Calculated properties

orthorhombic Fe2RhB2 (Cmmm) by r²SCAN => formation enthalpy -0.20 eV/atom
cubic Mg15BeO16 (F-43m) by DFT-LDA => formation enthalpy -2.40 eV/atom
hexagonal GaAl2Se3 (P6_3/mcm) by r²SCAN+D4 => formation enthalpy -0.77 eV/atom
rhombohedral MgPd3Sb8 (R-3) by r²SCAN => formation enthalpy -0.23 eV/atom
tetragonal Li2PbCd13Se16 (I-42m) by r²SCAN+rVV10 => formation enthalpy -0.72 eV/atom
monoclinic NaNd2FeO6 (P2_1) by r²SCAN+U => formation enthalpy -2.50 eV/atom
orthorhombic Zr2Al5Ge (Cmmm) by r²SCAN => formation enthalpy -0.50 eV/atom
hexagonal HfSb (P6_3/mmc) by r²SCAN+rVV10 => formation enthalpy -0.60 eV/atom
Ta2SiC3 (P-3m1) by r²SCAN => formation enthalpy -0.26 eV/atom
CdHSF (P63mc) by r²SCAN+rVV10 => formation enthalpy -1.09 eV/atom
tetragonal KZr2N3 (I4/mmm) by r²SCANh => formation enthalpy -1.56 eV/atom
orthorhombic CaLuYO4 (Pnma) by r²SCAN => formation enthalpy -3.64 eV/atom